Computed values

formula & symmetry & case & functional & remark & result \\
\hline
adsorbate-free Ru(10-10) surface & - & ordered monolayer of the thiol C4H10S (R-SH → RS* + ½ H2, R = butyl), 3.49 molecules per nm², 2 per cell & optB88-vdW on rev-vdW-DF2 geometries & not checked against measurements & reaction energy per molecule (from the uncoated surface and the gas, negative if favourable) -2.65 eV \\
bulk SrF2 & Fm-3m & etch reaction SrF2(s) + 2 C2H6(g) → Sr(C2H5)2(g) + 2 HF(g) & ωB97M-V//r²SCAN+rVV10 & only r2SCAN+rVV10 has a lab check's verdict & overall reaction energy per atom removed 10.40 eV \\
bare Mo(110) slab & - & surface Mo atom (bonded to 10 Mo, and to W and 2 Cl of the adsorbate; 0.1 Å above the adsorbate-free surface's top heavy atom) beside intact adsorbed WOCl4, coverage 0.89 per nm² & r²SCAN ΔSCF on r²SCAN+rVV10 geometries & its lab check passed, but had no case like this; partly dissociated, with a bond stretched by over 18%; at best metastable, as a reacted form is lower & core-level Mo 3d5/2 binding energy (from the Fermi level, calibrated to one measured line) 227.94 eV; core-level Mo 3d5/2 binding-energy shift (relative to the substrate's own line) 0.04 eV; initial-state part of the Mo 3d5/2 shift (relative to the substrate's own line) 0.11 eV; final-state (screening) part of the Mo 3d5/2 shift (relative to the substrate's own line) -0.07 eV \\
bulk solid HgI$_{2}$ & - & layered structure, space group I41/amd, 8 formula units per primitive cell & rev-vdW-DF2 & this method missed its lab check on differences between like compounds; melting and decomposition are ignored; this functional's sublimation energies depend on the pseudopotentials & log10 of the vapor pressure in Pa (25 °C) -1.5; log10 of the vapor pressure in Pa (75 °C) 0.6; log10 of the vapor pressure in Pa (125 °C) 2.1; log10 of the vapor pressure in Pa (175 °C) 3.3; sublimation temperature at a vapor pressure of 1 Torr 399 K \\